DFT results

ωB97X-D3(BJ) run on TS of the protolysis IrF₆(g) + (CH₃)₂NNH₂(g) → Ir(CH₃N(CH₃)NH)F₅(g) + HF(g), doublet path finished: Ir-F distance (breaking bond) = 2.10 angstrom, MBO of the breaking Ir–F bond = 0.51, H-N distance (breaking bond) = 1.15 angstrom, MBO of the breaking H–N bond = 0.63, r_Ir–N (forming bond) = 2.18 angstrom, Ir–N Mayer bond order (forming bond) = 0.49